r2SCAN on r2SCAN+rVV10 geometries predicts that a surface Ta atom (bonded to 5 N, and to Cl of the adsorbate; 0.7 Å below the adsorbate-free surface's top heavy atom; one of 2 alike) beside intact adsorbed MoO2Cl2 on clean, distorted cubic TaN(100) surface (coverage = 0.65/nm2) (remark: the thin slab distorts; the surface is metastable, as it has a lower form) has a net Bader charge of the tantalum atom in the ground state of 1.98 e and a Bader charge of Ta with the core hole (hole charge included) of 1.49 e.